Calculated properties

| Compound | Space group | Case | Theory | Result |
|---|---|---|---|---|
| rhombohedral ordered NaCl0.5Br0.5(11-20) slab | R-3m | 4.0 Å thick | PBE+D4 | calculated band-gap energy 4.21 eV |
| tetragonal AgIr | P4/mmm | - | PET-OMat-S (machine-learned potential) | cell volume per atom 16.1 Å^3/atom |